First-principles data

We ran HSE06+BSE on BaSrSn2F12 in R-3m and found that its binding energy E_b of the lowest-energy direct exciton is 2.053 eV, its energy of the first bright exciton is 6.017 eV, its photon energy at which the absorption coefficient reaches 10 μm⁻¹ is 5.837 eV, its optical reflectance for 589 nm light is 4.882 % and its refractive index at a wavelength of 589 nm is 1.567. We ran PET-OMat-S (machine-learned potential) on tetragonal Ga3NbZr4(101) surface in I4/mcm (9.4 Å thick) and found that its surface formation energy is 1.7 J/m². We ran mBEEF on Mo substituting for W in WCo2Al in P4/mmm (1 in 8) and found that its density of states within about 0.4 eV of the Fermi energy is 0.449 states/eV per atom. When neutral v(Ti) (13-fold site) in hexagonal PtTi6Ge2 in P-62m (supercell size: 27 atoms, reference: pure elements) is calculated with hybrid DFT (HSE06) (remark: doubtful: it includes the strain energy of another functional's geometry), the energy of formation is 3.3 eV.